According to r2SCAN+D3(BJ), trigonal Ga4TeSe3 (space group P-3m1, No. 164) (shear strain of +4.5% between the [11-20] and [0001] directions) has a ΔE vs. the undeformed cell of 1.373 meV per atom and a stress in shear of 0.347 GPa.